DFT results

Ca2YCP (P4/mmm) by DFT-LDA (remark: doubtful: it includes the strain energy of another functional's geometry) → formation energy per atom -0.5 eV per atom